| Formula | Space group | Case | Method | Remark | Surface formation energy [J m-2] |
|---|---|---|---|---|---|
| Mg2NiZnSn2 | R3m | (11-20) surface, 8.7 Å film | DFT (LDA) | doubtful: it includes the strain energy of another functional's geometry | 1.17 |